| compound | space group | theory | cell volume per atom [Å3/atom] |
|---|---|---|---|
| TaNbO5 | I4mm | MACE-MPA-0 (machine-learned potential) | 19 |